DFT results

mBJ gives MgIn2O4 in Cmce an electron effective mass of 0.32 m0.
GLLB-SC predicts that KO in P6<sub>3</sub>/mmc, No. 194 has an electron effective mass of 1.19 m0.
optB88-vdW predicts that monoclinic Zn<sub>4</sub>SeTe<sub>2</sub>S in Cm, No. 8 (uniaxially strained by +1.6% along [001], zero transverse strain) has an electron effective mass of 0.10 m0.
LAK predicts that AgSe<sub>2</sub>Y in R-3m, No. 166 (using the ScAgSe<sub>2</sub> cell parameters) has an electron effective mass of 0.70 m0.
rVV10 gives C<sub>10</sub>H<sub>9</sub>BrClNO<sub>2</sub> in P2<sub>1</sub>, No. 4 (pressurized to 2 GPa) an electron effective mass of 3.00 m0.
HSE06 hybrid DFT gives CdO<sub>4</sub>Pb<sub>2</sub>Zn in Imm2, No. 44 (pressurized to 2.5 GPa) an electron effective mass of 0.26 m0.
MS2 predicts that Ca<sub>2</sub>Cl<sub>2</sub>HgO<sub>2</sub> in C2/m, No. 12 has an electron effective mass of 0.66 m0.
r²SCAN+D3(BJ) predicts that C<sub>2</sub>N<sub>4</sub>O<sub>4</sub>S<sub>3</sub> in C2/c, No. 15 (pressurized to 3 GPa) has an electron effective mass of 2.45 m0.
r2SCAN meta-GGA gives PbTe<sub>4</sub>Zn<sub>3</sub> in R3m, No. 160 an electron effective mass of 0.50 m0.
r2SCAN meta-GGA gives FrK<sub>2</sub>NbO<sub>4</sub> in I-42m, No. 121 (shear strain of +4.5% between the [110] and [001] directions) an electron effective mass of 0.52 m0.
rev-vdW-DF2 predicts that demicheleite-(Cl) (BiClS) in Pnma, No. 62 has an electron effective mass of 0.76 m0.
PBEsol+D3(BJ) gives GaGeKO<sub>4</sub> in I-4, No. 82 an electron effective mass of 0.45 m0.
TASK gives Ag<sub>2</sub>AlInO<sub>4</sub> in P2/m, No. 10 an electron effective mass of 0.44 m0.
r2SCAN meta-GGA predicts that scheelite-type BaMoO<sub>4</sub> (remark: doubtful) has an electron effective mass of 2.51 m0.
DFT (PBEsol) gives In<sub>4</sub>O<sub>9</sub>Pb<sub>3</sub> in R32, No. 155 an electron effective mass of 0.63 m0.
DFT (PBEsol) predicts that Hf2GeSiO8 in I-4 has an electron effective mass of 1.21 m0.